DFT results

AuPt2Sr2 (space group C2/c) by r2SCAN meta-GGA => reflectance at 450 nm 43 %, reflectance at 550 nm 46 %, reflectance at 633 nm 47 %, reflectance at 650 nm 47 %
Rh5TaZr6 (space group Immm) by r2SCAN meta-GGA => Re(ε) at 633 nm -6.9, imaginary part of the relative permittivity at 633 nm 23